Computed values

compound & space group & case & theory & remark & result \\
\hline
second transition state in the aqueous cleavage of the Si-O bond of SiH(OH)2-OSiH3 (a cluster model of hydrogen silsesquioxane) by OH⁻ & - & 3 further explicit waters, etchant at 1 mol/L, associative path; at this point: Si-O breaks & B3LYP-D4/C-PCM & - & Si-O distance (bond to the leaving group) 2.274 Å; magnitude of the imaginary frequency 155 cm-1 \\
Ti(C2H4)Br3 adsorbed on Al-terminated Al3Ti(110) & - & - & optB88-vdW//rev-vdW-DF2 & the same calculation in rev-vdW-DF2 missed its lab check & formation energy (against Ti(s), HBr(g), CH4(g) and H2(g)) -4.26 eV \\
SiO2 on Si(001) (model 3) & - & O atom (bonded to 2 Si at 1.63 to 1.65 Å with an angle of 135°; 2.7 Å from the defect's centre; 1.2 Å into the amorphous SiO2 from the interface) at a Si dangling bond (backed by three Si, a centre of the Pb family) with N in place of the Si (charge 0; 1.1 Å into the Si from the interface) in a stack & r2SCAN ΔSCF on HSE06 geometries & atoms' shifts narrowly missed their lab check; one small model of the interface & core-level O 1s binding-energy shift (relative to the mean line inside the amorphous SiO2 without the defect) -0.62 eV \\
Cu3AsSe4 & I-42m & r2SCAN structure & LAK & - & product ρλ of resistivity and mean free path (constant mean free path, along a) 66.1 ×10⁻¹⁶ Ω m²; product ρλ of resistivity and mean free path (constant mean free path, along c) 76.6 ×10⁻¹⁶ Ω m²; product ρλ of resistivity and mean free path (constant mean free path, from the conductivity's mean over directions) 69.3 ×10⁻¹⁶ Ω m² \\
gas-phase dissociation RhCp(C4H6) → RhCp + 1,3-C4H6 & - & ligand: butadiene & r2SCAN-D4//ωB97X-D3(BJ) & not checked against measurements & bond dissociation energy at 0 K 3.53 eV \\
clean (100)-oriented TiN surface & - & reaction [CHO2]* + MoO2Cl2 → Cl* + [CHO2]MoO2Cl* at a full inhibitor layer of HCOOH (bound by HCOOH → CHO2* + ½ H2; 5.6 per nm²), supercell area of 1.78 nm² & r2SCAN+rVV10 & not checked against measurements; in the adsorbed product the ligand only bridges to the surface & reaction energy (from the separated reactants to the adsorbed products) -0.28 eV \\
diamond cubic Si & Fd-3m & vacancy of Si next to interstitial H, charge 0, Cs symmetry, local vibrational mode: the 2nd highest of 3, a bend or wag of H across its bond to Si & RPBE at r2SCAN's lattice & - & harmonic wavenumber (64-site cell, one k-point) 582 cm-1 \\
bare Co(0001) surface & - & surface Co atom (bonded to 9 Co, and to C of the adsorbate; 0.1 Å above the adsorbate-free surface's top heavy atom; one of 3 alike) beside intact adsorbed benzene, adsorbed at an areal density of 1.19/nm² & r2SCAN ΔSCF on r2SCAN+rVV10 geometries & its lab check passed, but had no case like this; its calibration, in a metal, may not carry over; about the mean of a spin-split line & core-level Co 2p3/2 binding energy (from the Fermi level, calibrated to one measured line) 778.39 eV \\
Cl on O's site in a stack of amorphous HfO2 between TiN(001) electrodes with 5.2 more O per nm² & - & 2.3 Å from the electrode's outer plane at interface 1, at a site bonded to 1 Hf + 1 Ti, 8.6×10¹³ per cm² & r²SCAN & one site in one model & number of Bader electrons that the electrode gains from the defect 0.36; length of the Cl atom's shortest bond, to Ti 2.42 Å; Bader charge of the Cl atom -0.70 e \\
bare Ru(0001) & - & surface Ru atom (bonded to 9 Ru, and to N of the adsorbate; 0.1 Å above the adsorbate-free surface's top heavy atom) beside reacted SiH2(NEt2)2 (split into C8H20N2Si (on Ru) and 2 × H (on Ru)), coverage 0.63 per nm² & RPBE ΔSCF on r2SCAN+rVV10 geometries & its lab check passed, but had no case like this; other products may be lower & core-level Ru 3d5/2 binding energy (from the Fermi level, calibrated to one measured line) 279.81 eV; core-level Ru 3d5/2 binding-energy shift (relative to the substrate's own line) -0.18 eV \\
trisilylamine adsorbed on bare monoclinic ZrO2(-111) & - & coverage 0.75 per nm², intact & r2SCAN+rVV10 & at best metastable, as a reacted form is lower in r2SCAN+rVV10 & net Bader charge on the adsorbate 0.16 e; vacuum level shift on adsorption 0.22 eV \\
W(110), with half a layer of O in threefold hollows (2×1) & - & etch step HF(g) → F (on 1 W) + H (on 1 O) (HF splitting its H-F bond, starting over W and O), cell area 1.13 nm² & r2SCAN+rVV10 & - & zero-point correction to the activation barrier (from the adsorbed state) -0.07 eV; zero-point correction to the transition-state energy (relative to the separated reactants) -0.01 eV; zero-point correction to the adsorption energy before reaction 0.06 eV; zero-point correction to the reaction energy (from the separated reactants to the product) 0.10 eV \\